1. FePd3Cu (100) [Cmcm], 3.9 Å thick: HISS work function Φ 4.73 eV
2. MnPt2Cu6 (100) [C2/m], 10.5 Å thick: r²SCAN+rVV10 (remark: not the ground state) work function Φ 4.36 eV
3. TiNb, (110) film, about 10 Å thick: DFT (PBEsol) work function Φ 4.75 eV
4. MgHfSb (001) [P4/nmm], 14.7 Å thick: r2SCAN meta-GGA work function Φ 3.82 eV